{"formula": "orthorhombic BaI2(001) surface", "sg": "Pnma, No. 62", "case": "film thickness 16.3 Å", "xc": "rSCAN", "remark": "doubtful: it includes the strain energy of another functional's geometry", "γ_surf [J/m^2]": 0.16}